Tm4Ir7Ge6 (Im-3m, #229) was studied in DFT (r2SCAN), where its NN Ir–Ge separation equals 2.57 Å and its NN Tm–Ir separation equals 2.93 Å.